Calculated properties

At the HSE06 level, Ba2Zr2O5 (P4/mmm) shows a calculated widest gap near the Fermi level of 2.526 eV.